DFT results

gaseous VCl3(NiPr2)⁻, triplet, anion of: trichloro(diisopropylamido)vanadium; PBE0-D3(BJ)//ωB97X-D3(BJ) (remark: the singlet is spin-contaminated, so the true gap is probably about twice this); S–T gap E_singlet − E_triplet (without ZPVE) 0.52 eV
gaseous Cr(C6H6)(CO)2, name: (benzene)dicarbonylchromium; ωB97M-V//ωB97X-D3(BJ) (remark: a ground state's spin is unsure); S–T gap E_singlet − E_triplet (without ZPVE) 0.12 eV
gaseous VCl3(NHtBu)⁻, triplet, anion of: (tert-butylamido)trichlorovanadium; B2GP-PLYP-D3(BJ)//ωB97X-D3(BJ) (remark: the singlet is spin-contaminated, so the true gap is probably about twice this); S–T gap E_singlet − E_triplet (without ZPVE) 0.57 eV